Computed values

C dangling bond back-bonded to three Si atoms near the interface of SiO$_{2}$ on the polar faces of 4H-SiC (model 3), 0.7 Å into the 4H-SiC from interface 2, the C face, (000-1), of 4H-SiC against SiO2, total charge +1, reaction: C-H → bare C + H in a nearby bond
functional: HISS
remark: one path at one site in one model; the bonds that change differ from those named; the products have a lower arrangement; the same calculation in HSE06 missed its lab check
reverse barrier: 0.93 eV
reaction energy (final less initial state): 2.19 eV

reaction Rh(acac)(cod)* → Rh(cod)* + acac* on Rh(211) precovered with 7.9 NH per nm², 1.78 nm² cell, acac: acetylacetonate, cod: 1,5-cyclooctadiene
functional: harmonic transition-state theory on optB88-vdW//rev-vdW-DF2
remark: the same calculation in rev-vdW-DF2 missed its lab check on clean surfaces' barriers; may be too fast, as any rise to the separated fragments isn't counted
log10 of the forward rate constant in s⁻¹ (200 °C): 2.9
log10 of the forward rate constant in s⁻¹ (300 °C): 4.7
log10 of the forward rate constant in s⁻¹ (400 °C): 6.0

loss of one Cl atom from adsorbed SiClI$_{3}$ to the surface, forming SiI$_{3}$* and Cl*, on Si-terminated Mo$_{5}$Si$_{3}$(110)
functional: optB88-vdW//rev-vdW-DF2
remark: not checked against measurements
reaction energy (each species adsorbed separately): -0.31 eV

wurtzite GaN [P63mc], Cd on Ga's site next to Sc on Ga's site, charge 0, spin 1/2, about Cs symmetry, nucleus: Ga with 4 N at 1.93 to 1.95 Å, 1.95 Å from the atom with the most spin
functional: r2SCAN on HSE06 geometries
quadrupole coupling eQVzz/h of ⁶⁹Ga: 12.6 MHz
net spin on the atom (in its Voronoi cell): -0.005 electrons

monoclinic ZrO2 [P21/c], interstitial C, net spin 1 μB at charge +3 and 0 μB at charge +2, in a metastable form at charge +3
functional: r2SCAN
remark: one charge is never the lowest (negative U); from an extrapolated curve; such barriers missed their lab check, and real ones can be far lower
Marcus capture barrier (electron capture at charge +3): 1.35 eV

alpha-Al2O3 [R-3c], C on O's site
functional: r2SCAN
distance from the C atom to its nearest neighbour, O (charge +6): 1.18 Å
displacement of the C atom from the lattice site (charge +6): 2.15 Å
distance from the C atom to its nearest neighbour, O (charge +5): 1.25 Å
displacement of the C atom from the lattice site (charge +5): 1.66 Å

HfSiO4 [I41/amd], N on O's site next to Ti on Hf's site, charge -1, atom: Ti with 1 N at 1.83 Å and 7 O at 2.08 to 2.49 Å, part of the defect
functional: HSE06 ΔSCF on r2SCAN geometries
remark: such values missed their lab check, which had only other elements
core-level Ti 2p binding-energy shift (relative to Ti on Hf's site at charge 0): -1.65 eV

reactant complex of the gas-phase protolysis Nb((CH3)3CN)(N(CH3)2)3 + CH3OH → Nb((CH3)3CN)(N(CH3)2)2(CH3O) + HN(CH3)2, S = 0
functional: ωB97X-D3(BJ)
Nb-N distance (bond that the reaction breaks): 2.02 Å
Nb-N Mayer bond order (bond that the reaction breaks): 0.74
H-O distance (bond that the reaction breaks): 0.97 Å
H-O Mayer bond order (bond that the reaction breaks): 0.93
Nb-O distance (bond that the reaction forms): 3.79 Å
Nb-O Mayer bond order (bond that the reaction forms): 0.04

interstitial C near the interface of amorphous SiO2 on amorphous InGaZnO4, 1.4 Å into the amorphous InGaZnO4 from interface 2, bonded to 1 Ga + 2 O at charge +2, bonded to 2 O + 1 Zn at charge 0
functional: r2SCAN
remark: one site in one model; includes a wider rearrangement of the stack; the defect moves or rebonds away from this site; not converged with the cell's size; the same calculation in HSE06 missed its lab check
effective correlation energy U (charge +1): -1.64 eV

fluorinated monoclinic HfO$_{2}$($\bar{1}$11) with a surface F density of 18.3 × 10¹⁴ cm⁻², surface O atom (bonded to 3 Hf; 4.7 Å below the adsorbate-free surface's top heavy atom; one of 2 alike) beside intact adsorbed TaCl5, adsorbed at an areal density of 0.76/nm²
functional: r2SCAN+rVV10
remark: the surface is metastable, as it has a lower form; partly dissociated, with a bond stretched by over 18%; a bond of the surface opens
shortest bond length O-Hf: 2.05 Å
longest bond length O-Hf: 2.09 Å

ruthenium substituting for cobalt at the coincidence interface between Si-terminated CoSi$_{2}$(111) and Ta-terminated WC-type TaN(0001), one solute atom per 0.86 nm², with TaN strained -2.2% and -2.2% to fit a 7:12 surface-cell match at 10.9° rotation
functional: r2SCAN
remark: not checked against measurements; an idealized interface, with no sites tried inside the TaN
segregation energy from a substitutional site in bulk CoSi2 (negative if bound) (most stable site): -1.07 eV

Ru$_{2}$Al$_{3}$ [I4/mmm], vacancy-mediated migration of Y, substitutional on the Ru site, paired with V_Ru
functional: r2SCAN
remark: not checked against measurements; an upper bound; activation energies built on it missed their lab check
migration barrier (within the (001) plane): 3.60 eV
upper bound on the migration barrier (in all three dimensions): 7.23 eV
top of the highest hop in which the guest moves (above the lowest guest-vacancy pair): 3.57 eV